Calculated properties

MACE-MPA-0 (machine-learned potential) predicts that Mg4ScZn5 (P4/mmm) has a shear modulus (Hill average) of 21.26 GPa, a Young's modulus (Hill average) of 55.33 GPa, an elastic constant C11 of 61.71 GPa, an elastic constant C12 of 38.76 GPa, an elastic constant C13 of 41.90 GPa and an elastic constant C33 of 50.72 GPa. HSE06 gives SrPbTi2O6 (P-1, No. 2) a computed widest gap near the Fermi level of 3.950 eV and a computed gap between filled and empty levels of 3.950 eV. As measured, Pb0.5Sr0.5TiO3 (alloy) has an optical gap of 3.55 eV (film). MACE-MPA-0 (machine-learned potential) gives CrWB8 (Pmmm, No. 47) a formation energy of -0.20 eV per atom. PBEsol gives the neutral boron vacancy in Ti2FeRh5B2 (P4/mbm, No. 127) (40-atom simulation cell) (remark: doubtful) a spin polarisation near the Fermi level of -23.43 % and a net spin moment of the cell of 15.95 μB. r²SCAN+D3(BJ) predicts that a sheet of VOBr2 (Immm) (2 layers) has a cleavage energy of 0.28 J/m². AM05 gives ordered Hf0.5Ti0.5S0.25Se1.75 (P3m1, No. 156) (remark: doubtful: the average over energy may be far from the value at the Fermi level itself, and can even change the other way) a density of states within about 0.4 eV of the Fermi level of 0.283 states/eV per atom. LDA gives CaMgYZn (F-43m, No. 216) a density of states within about 0.2 eV of the Fermi level of 0.794 states/eV per atom and a mean Fermi velocity of 3.906 10⁵ m/s. SevenNet-0 (machine-learned potential) predicts that the neutral nickel vacancy (site 2 of 2) in Ni4Zn3Ga (Pmma, No. 51) (32-atom cell, chemical potentials of the pure elements) has a formation energy of 0.53 eV. BEEF-vdW predicts that a neutral Zn vacancy in SrZn2F6 (C2/m) (36-atom cell, from the pure elements) (remark: doubtful: it includes the strain energy of another functional's geometry) has a formation energy of 7.46 eV. r2SCAN gives manganese replacing titanium in beta-Ti3Au (sublattice concentration 1/24) (remark: doubtful: the cells may be in different spin or electronic states, so their differences needn't come from the stated change) a substitution energy of 0.03 eV. r²SCAN+D3(BJ)-ATM+SOC predicts that LaSc2Al2(100) surface (P4/mbm, No. 127) (d_slab = 4.3 Å) has a density of states within about 0.2 eV of the Fermi level of 1.426 states/eV per atom. HSE06 predicts that the neutral indium vacancy (site 4 of 6) in In6AlP3As4 (Cm, No. 8) (42-atom simulation cell) (remark: doubtful: the cells may differ in a second way, such as a distortion that only some of them made, so their differences needn't come from the stated change) has a density of states within about 0.4 eV of the Fermi level of 0.362 states/eV per atom. rVV10 gives the neutral bromine vacancy in VBr2I (Cmcm, No. 63) (32-atom simulation cell) a density of states within about 0.4 eV of the Fermi level of 0.606 states/eV per atom, a spin polarisation near the Fermi level of 90.78 %, a net spin moment of the cell of 17 μB and a largest spin moment on one atom of 2.042 μB. WC predicts that Ga substituting for Ta in KTaO3 (Pm-3m) (1 in 8) (remark: doubtful: it includes the strain energy of another functional's geometry) has a substitution energy of 8.19 eV. PBEsol gives MgAg2GeS4 (I-4, No. 82) a hole mass (harmonic mean over directions) of 0.579 m_e, a shear modulus (Hill average) of 17.32 GPa, a Young's modulus (Hill average) of 47.68 GPa, an elastic constant C11 of 78.88 GPa and an elastic constant C12 of 57.72 GPa. HSE06 gives the (101) surface of Nb2Co2In (P4/mbm) (8.4 Å film) a work function of 3.80 eV. r2SCAN predicts that ScPdIn2 (C2/m, No. 12) has a density of states within about 0.4 eV of the Fermi level of 0.548 states/eV per atom. r2SCAN predicts that TaRuB (Pmma, No. 51) has a lattice constant a of 10.79 Å, a lattice constant b of 3.198 Å and a lattice constant c of 6.308 Å. r2SCAN gives ordered ScBiTe0.25Se0.75 (I4mm, No. 107) a formation energy of -0.95 eV per atom. MACE-MPA-0 (machine-learned potential) gives neutral interstitial phosphorus in GaAl6PAs6 (R3m, No. 160) (42-atom cell, chemical potentials of the pure elements) a formation energy of 2.30 eV. r2SCAN predicts that LiNi2Si(110) surface (Fm-3m, No. 225) (d_slab = 7.7 Å) has a density of states within about 0.2 eV of the Fermi level of 0.420 states/eV per atom. LDA gives a sheet of ordered Zr0.75Ti0.25S2 an electron affinity of 5.86 eV. r2SCAN gives Sc2RuAl3(10-10) surface (P63/mmc, No. 194) (d_slab = 4.6 Å) a surface energy of 1.49 J/m². vdW-DF3-opt2 gives Y2VIr3 (R-3m, No. 166) a density of states within about 0.4 eV of the Fermi level of 0.599 states/eV per atom. optB86b-vdW gives NaCdAs (Pnma) (remark: doubtful: it includes the strain energy of another functional's geometry) a formation energy of -0.38 eV per atom. PET-OMat-S (machine-learned potential) gives Mn2CoCu3Ni2 (Fmmm) a formation energy of 0.01 eV per atom. r²SCAN+D3(BJ) gives B substituting for Si in SiTe2 (C2/c) (1 in 12) a substitution energy of 1.63 eV. PBEsol predicts that Ba2PtAl2 (R-3m, No. 166) has a formation energy of -0.57 eV per atom. PBEsol predicts that V2FeNiSn2(110) surface (I-42d, No. 122) (d_slab = 8.1 Å) (remark: doubtful) has a magnetic moment of 0.19 μB per atom. r2SCAN gives MgZn2O3(10-10) surface (P-3m1, No. 164) (d_slab = 5.2 Å) an ionization energy of 5.12 eV. vdW-DF3-opt1 gives barium replacing scandium in AlB2-type scandium diboride (P6/mmm, No. 191) (sublattice concentration 1/8) a density of states within about 0.4 eV of the Fermi level of 0.371 states/eV per atom. HSE06 predicts that ordered ZnS0.375Se0.5Te0.125 (P3m1, No. 156) has a computed widest gap near the Fermi level of 1.308 eV and a computed gap between filled and empty levels of 1.308 eV.